First-principles data

Crystal; System; Method; Remark; Reaction energy for dissociation at 0 K [eV]
dissociation of gaseous Ta(SiH₃)Cl₄⁻ into TaCl₄⁻ and SiH₃; -; ωB97M-V//ωB97X-D3(BJ); "not checked against measurements; a ground state's spin is unsure"; 2.43
the gas-phase dissociation nOctSH⁺ → CH3CH2CH2CH2CH2CH2CH2CH2S⁺ (rearranged) + H; parent molecule: 1-octanethiol; ωB97M-V//ωB97X-D3(BJ); not checked against measurements; 1.53